NbInS2 [#194]; r2SCAN; wavelength (dip in reflectance) 670 nm; reflectance (dip in reflectance) 36 %
Zn12Sc [#139]; r2SCAN; wavelength (dip in reflectance) 660 nm; reflectance (dip in reflectance) 59 %
GaPtIrMn [#119]; r2SCAN; wavelength (dip in reflectance) 740 nm; reflectance (dip in reflectance) 53 %
Cu2Ca3Ge4 [#12]; r2SCAN; wavelength (dip in reflectance) 570 nm; reflectance (dip in reflectance) 39 %
Ir5Sc2Sb [#55]; r2SCAN; wavelength (dip in reflectance) 720 nm; reflectance (dip in reflectance) 54 %
Zn3NiSr2 [#25]; r2SCAN; wavelength (dip in reflectance) 420 nm; reflectance (dip in reflectance) 55 %
Fe12NiGe3 [Pm-3m]; r2SCAN; wavelength (dip in reflectance) 700 nm; reflectance (dip in reflectance) 52 %
Ga3MoTi4 [#139]; r2SCAN; wavelength (dip in reflectance) 510 nm; reflectance (dip in reflectance) 52 %
Pt4MgSr2Sb3 [#115]; r2SCAN; wavelength (dip in reflectance) 410 nm; reflectance (dip in reflectance) 36 %
Bi3SnPd4Sr2 [#115]; r2SCAN+rVV10; wavelength (dip in reflectance) 480 nm; reflectance (dip in reflectance) 27 %
Ag4Te3 [#227]; r2SCAN+rVV10; wavelength (dip in reflectance) 600 nm; reflectance (dip in reflectance) 3 %
MgSr2 [#139]; r2SCAN; wavelength (dip in reflectance) 420 nm; reflectance (dip in reflectance) 40 %